{"formula": "BiRbF6", "sg": "R-3", "case": "neutral native fluorine interstitial, biaxially strained by +2% in the (0001) plane, cell of 24 atoms", "xc": "LDA", "total magnetization of the cell [μ_B]": 1, "highest spin moment of any atom [μ_B]": 0.494}
{"formula": "ThNa2F6", "sg": "P-62m", "case": "neutral missing sodium atom, vs. pure elements, 27 atoms/cell", "xc": "r²SCAN+rVV10", "remark": "doubtful: it includes the strain energy of another functional's geometry", "E_form [eV]": 7.3}